| compound | space group | system | method | remark | result |
|---|---|---|---|---|---|
| Ca3N2 | R-3c | N vacancy | r2SCAN with HSE06 band edges | further charges may be stable | number of unpaired electrons in the +2 charge state 1; number of unpaired electrons in the +1 charge state 0.00 |
| CuAu-I GaAlAs2 | - | As_i | r2SCAN with HSE06 band edges | - | number of unpaired electrons in the +3 charge state 0.00; number of unpaired electrons in the +1 charge state 0.00; number of unpaired electrons in the 0 charge state 1; number of unpaired electrons in the -1 charge state 0.00 |
| Ca5ZnO6 | C2/m | V_O, crystallographic position 8j, x/a = 0.24, y/b = 0.34, z/c = 0.75 | r2SCAN with HSE06 band edges | further charges may be stable | number of unpaired electrons in the +2 charge state 0.00; number of unpaired electrons in the +1 charge state 1; number of unpaired electrons in the 0 charge state 0.00 |
| HgCd2O3 | R-3m | N_O, Wyck. 6c, x/a = 0, y/b = 0, z/c = 0.07 | r2SCAN with HSE06 band edges | further charges may be stable | number of unpaired electrons in the +1 charge state 2; number of unpaired electrons in the 0 charge state 1 |